DFT results

the reaction NH3* + Cl* → NH2* + HCl* on Co/Si-terminated CoSi2(110) / harmonic transition-state theory on r2SCAN+rVV10//rev-vdW-DF2 (remark: the same calculation in rev-vdW-DF2 missed its lab check on barriers) / 200 °C forward rate constant per site at unit coverages, log10(k/s⁻¹): -0.4 / 300 °C forward rate constant per site at unit coverages, log10(k/s⁻¹): 1.8 / 400 °C forward rate constant per site at unit coverages, log10(k/s⁻¹): 3.4 / base-10 logarithm of the per-site reverse rate constant in s⁻¹ at 300 °C and unit coverages: 8.0
the reaction NH2* + O* → NH* + OH* on Si-terminated IrSi(011) (axes b < a < c) / harmonic transition-state theory on r2SCAN+rVV10//rev-vdW-DF2 (remark: the same calculation in rev-vdW-DF2 missed its lab check on barriers; a lower minimum lies just before the saddle) / 200 °C forward rate constant per site at unit coverages, log10(k/s⁻¹): 12.2 / 300 °C forward rate constant per site at unit coverages, log10(k/s⁻¹): 12.1 / 400 °C forward rate constant per site at unit coverages, log10(k/s⁻¹): 12.0
RhCl3* + H* -> RhCl2* + HCl* on Rh (111) / harmonic transition-state theory on rev-vdW-DF2 (remark: this method missed its lab check on barriers; only an estimate, as no saddle converged) / 200 °C forward rate constant per site at unit coverages, log10(k/s⁻¹): 0.0 / 300 °C forward rate constant per site at unit coverages, log10(k/s⁻¹): 2.4 / 400 °C forward rate constant per site at unit coverages, log10(k/s⁻¹): 4.1 / base-10 logarithm of the per-site reverse rate constant in s⁻¹ at 300 °C and unit coverages: 11.7
the reaction Mo(acac)2* + O* → Mo(CH3C(O)CC(CH3)O)(acac)* + OH* on Mo(110), acac: acetylacetonate / harmonic transition-state theory on r2SCAN+rVV10//rev-vdW-DF2 (remark: the same calculation in rev-vdW-DF2 missed its lab check on barriers; the barrier may be too low, as DFT didn't follow the whole path) / 200 °C forward rate constant per site at unit coverages, log10(k/s⁻¹): -4.8 / 300 °C forward rate constant per site at unit coverages, log10(k/s⁻¹): -1.9 / 400 °C forward rate constant per site at unit coverages, log10(k/s⁻¹): 0.2 / base-10 logarithm of the per-site reverse rate constant in s⁻¹ at 300 °C and unit coverages: 3.7